Computed values

A Zr atom (bonded to 7 O at 1.99 to 2.71 Å; 6.9 Å from the defect's centre; 1.3 Å into the orthorhombic Hf0.5Zr0.5O2 from the interface) at interstitial H (charge +1; 1.0 Å into the amorphous SiO2 from the interface) in a stack of orthorhombic Hf0.5Zr0.5O2(100)/amorphous SiO2 stack was studied in HSE06 (remark: one small model of the interface; the alloy is an ordered stand-in), where its ground-state IAO charge of Zr equals 1.65 e.